Calculated properties

r2SCAN+U predicts that Co2GeO4 (R-3m) has a bulk modulus B of 196 GPa. Experimentally, Co2GeO4 (Fd-3m) has a bulk modulus of 192 GPa. r2SCAN+rVV10 gives LaGa2Br5 (C2/c, monoclinic) an electric field gradient Vzz at La of 7.01 ×10²¹ V/m², a lanthanum electric field gradient (EFG) asymmetry parameter of 0.57, an absolute value of the nuclear quadrupole coupling constant of lanthanum of 34.9 MHz, a highest nuclear quadrupole resonance frequency of lanthanum of 7.22 MHz, an electric field gradient Vzz at Ga of -1.99 ×10²¹ V/m² and a gallium electric field gradient (EFG) asymmetry parameter of 0.48. r2SCAN+rVV10 shifted to the HSE06 gap gives Ba2TeSe (R3m, rhombohedral) a n(E ⊥ c) at 589 nm of 2.41 and a refractive index nc at 589 nm of 2.51. r2SCAN + SOC predicts that K3Bi2(AsO4)3 (C2/c) has a spin-splitting energy ΔE (VB) of 0.00 meV, a spin-splitting coefficient αVB of 0.00 eV Å, a spin-orbit-induced spin splitting in the conduction band of 0.00 meV and a conduction-band spin-splitting constant α of 0.00 eV Å. r2SCAN gives La2Pd4SnSi3 (P-4m2, tetragonal) a 5d orbital population per La atom (occupied states) of 2.1, a lanthanum 5d band centre (filled states only, Fermi level at zero) of -2.55 eV, a 4f orbital population per La atom (occupied states) of 0.2, a lanthanum 4f band centre (filled states only, Fermi level at zero) of -2.11 eV, a 4d orbital population per Pd atom (occupied states) of 9.2 and a palladium 4d band centre (filled states only, Fermi level at zero) of -3.79 eV. r2SCAN gives Pd6CuSb (P4/mmm, tetragonal) a Pd 4d partial density of states at the Fermi level per eV per Pd atom of 0.63, a Cu 3d partial density of states at the Fermi level per eV per Cu atom of 0.31, a Sb 5s partial density of states at the Fermi level per eV per Sb atom of 0.15 and a Sb 5p partial density of states at the Fermi level per eV per Sb atom of 0.26. r2SCAN+U shifted to the HSE06 gap predicts that Fe6O7F5 (C2, monoclinic) has a long-wavelength limit of the optical refractive index n∞ of 2.24, a high-frequency dielectric constant of 5.02, a n at 589 nm of 2.82, a zero-frequency electronic birefringence Δn(0) of 0.467, a birefringence at 589 nm of 1.170 and a direct absorption onset at α = 1 μm⁻¹ of 2.04 eV. r2SCAN predicts that Mg2Co (I4/mcm) has a Co 3d partial density of states at the Fermi level per eV per Co atom of 0.59. r2SCAN gives Ba2BiCmO6 (P2_1/c, monoclinic) a closest Bi–O contact distance of 2.12 Å, a shortest Cm–O bond length of 2.29 Å and a closest Ba–O contact distance of 2.72 Å. r2SCAN predicts that Ca2La (Cmcm, orthorhombic) has a net magnetization of 0.084 T and a P(EF) of 21 %. r2SCAN gives La3YCu2 (Pmc21) a Re εr at 633 nm wavelength of -7.5 and an imaginary part of the relative permittivity at 633 nm of 23. r2SCAN+U gives SrCr3(BO3)4 (R32, rhombohedral) an average net Bader charge per Sr atom of 1.66 e, an average net Bader charge per Cr atom of 2.02 e, an average net Bader charge per B atom of 2.42 e and an average net Bader charge per O atom of -1.45 e. r2SCAN predicts that Sr3Au2Ga4 (C2/m, monoclinic) has a bare conduction-electron plasma energy Ep of 3.94 eV, a minimum unscreened ħω_p over polarizations of 3.15 eV, an energy of the lowest-lying plasmon of 11.50 eV, a plasmonic figure of merit −ε′/ε″ at 633 nm of 0.81, a solar absorptivity of the opaque material of 37 % and a fraction of daylight transmitted by a 10-nm-thick film of 40 %. r2SCAN+rVV10 predicts that BaLaAgS3 (Pnma, orthorhombic) has an electron band mass of 0.83 m_0. r2SCAN gives Ti6RuSn2 (P-62m) an atomic volume of 17.9 Å3/atom. r2SCAN gives NaSnS2 (R-3m, rhombohedral) an electric field gradient Vzz at Na of -0.39 ×10²¹ V/m², a sodium electric field gradient (EFG) asymmetry parameter of 0.00, an absolute value of the nuclear quadrupole coupling constant of sodium of 0.980 MHz, a highest nuclear quadrupole resonance frequency of sodium of 0.490 MHz, an electric field gradient Vzz at Sn of 1.17 ×10²¹ V/m² and a tin electric field gradient (EFG) asymmetry parameter of 0.00.